Computed values

a free-standing (010) film of 4 cation layers cut from monoclinic (P21/c) HfO2, bare by r2SCAN on r2SCAN+rVV10 geometries (remark: not checked against measurements; it may have no barrier to the lower form; only metastable) -> γ_surf (mean of both faces) 2.19 J/m2, E − E(bulk monoclinic P21/c) 901.8 meV per cation, magnitude of the vacuum-level offset between the two faces 0.01 eV
a free-standing (001) film of 6 cation layers cut from anatase (I41/amd) TiO2, 2×2 cell, with 3 × (O replaced by NH) on each face per 57 Å² cell by r2SCAN+rVV10 (remark: not checked against measurements) -> γ_surf (mean of both faces, relative to the crystal and free NH3 and H2O at 0 K) 2.04 J/m2, reaction energy relative to the bare film per O replaced by NH, with NH₃ consumed and H₂O released (negative if favorable) 0.807 eV
isolated slab with 6 metal-atom layers built from bulk ferroelectric Pca21 Hf₀.₅Zr₀.₅O₂ in the (100) orientation, -3% in-plane biaxial strain, no adsorbates, polar axis along [001], Hf and Zr on alternating planes by r2SCAN+rVV10 (remark: not checked against measurements) -> γ_surf (mean of both faces, relative to the equally strained crystal) 1.95 J/m2, E − E_bulk(monoclinic P21/c, unstrained) 604.4 meV per cation, ΔE_bulk of the parent crystal at the same strain vs. the strain-free m-phase (P21/c) 117.1 meV per cation, vacuum level difference between the polar faces (positive minus negative) -0.18 eV
Mo3Al [Pm-3n], (111) surface, outer planes as cut: Al/Mo3/Al/Mo3 at depths of 0.0/0.7/1.4/2.1 Å by r2SCAN+rVV10//rev-vdW-DF2 (remark: not checked against measurements) -> γ_surf (at mid-range chemical potentials) 3.45 J/m2
free-standing ZrO₂ slab (parent phase: monoclinic P21/c, orientation: (111), cation layers: 2), per face and per 49 Å² cell: 4 O exchanged, each for 2 F by r2SCAN+rVV10 (remark: not checked against measurements) -> γ_surf (mean of both faces, relative to the crystal and free HF and H2O at 0 K) -0.82 J/m2, total energy referenced to the monoclinic (P21/c) bulk crystal and isolated HF and H₂O at T = 0 K -631.1 meV per cation, oxygen-to-fluorine substitution energy of the bare film per O replaced by 2 F (reactant HF, byproduct H₂O, negative if favorable) -1.803 eV, magnitude of the vacuum-level offset between the two faces 0.00 eV, ΔIP vs. bare film (bulk VBM reference, mean of both surfaces) 2.83 eV
tetragonal niobium trialuminide (NbAl₃) [I4/mmm], (103) slab, outer planes as cut: Al/Al/Nb/Al at depths of 0.0/0.6/1.2/1.7 Å, axes: 3.8 × 3.8 × 8.6 Å by optB88-vdW//rev-vdW-DF2 (remark: not checked against measurements) -> γ_surf (at mid-range chemical potentials) 1.99 J/m2
unsupported MgO(110) film (NaCl structure, Fm-3m, 10 cation layers), 2×2 supercell, 1 NH₃ adsorbed on each surface per 50 Å² cell by LDA on r2SCAN+rVV10 geometries (remark: not checked against measurements) -> γ_surf (mean of both faces, relative to the crystal and free NH3 at 0 K) 1.86 J/m2, energy relative to the bulk rock salt (Fm-3m) phase and free NH3 at 0 K 287.3 meV per cation, reaction energy per NH₃ taken up by the bare film (negative if exothermic) -2.146 eV